DFT results

Task: estimate the PET-MAD-S 1.6 (machine-learned potential) result for ordered HgS0.2Se0.8 [R3m, #160] ([0001] axis strained uniaxially by -2%).
Answer: volume 28.8 Å³/atom

Task: estimate the PBEsol result for B4Co3Fe [Cm, #8].
Answer: volume 7.6 Å³/atom